{"formula": "WSeTe", "case": "2D form, -2.4% biaxial strain in its plane", "xc": "r2SCAN", "mean distance to the nearest neighbour [Å]": 2.582, "height between the outermost atoms [Å]": 3.813, "shortest distance from W to its first shell of neighbours [Å]": 2.517, "longest distance from W to its first shell of neighbours [Å]": 2.714}
{"formula": "phenacite-type Ge3N4", "case": "+3% biaxial strain in the (0001) plane, other dimensions held", "xc": "PBE", "energy relative to the unstrained cell [meV/atom]": 28.51, "mean in-plane stress, positive in tension [GPa]": 11.22}